* MoO$_{2}$Br$_{2}$ + Si$_{2}$H$_{6}$ → MoO(SiH$_{3}$O)(SiH$_{3}$)Br$_{2}$ (addition, gas phase): r2SCAN-D4//ωB97X-D3(BJ) (remark: not checked against measurements) Δ$_{r}$H(298 K) -44.4 kJ/mol
* α-quartz SiO$_{2}$, O$_{i}$–O$_{i}$ center, most stable geometry for each charge state: HSEsol (remark: depends on the cell's size; not checked against measurements) V$_{rel}$ (q = 0) 44.6 Å3
* beta-Si$_{3}$N$_{4}$, N$_{Si}$ center, charge 0, spin 1/2, about C1 symmetry, nucleus: N with 2 Si at 1.64 Å, 2.31 Å from the atom with the most spin: DD-PBE0 on HSE06 geometries ¹⁴N isotropic hyperfine coupling constant 46.0 MHz, nitrogen-14 anisotropic hyperfine parameter (A∥ − a)/2 8.90 MHz, ¹⁴N NQCC -1.53 MHz, Voronoi atomic spin population ρ 0.188 electrons
* gaseous Mo(CO)5(PMe3), name: pentacarbonyl(trimethylphosphine)molybdenum: ωB97M-V//ωB97X-D3(BJ) (remark: not checked against measurements; more diffuse functions might bind the anion more; the ion is at best metastable; a dipole-bound anion wouldn't show in this basis) adiabatic electron affinity (EA_a) -0.10 eV